Computed values

Na4HgAs2 (space group R-3m) / DFT (LDA) / volume: 26.5 Å³ per atom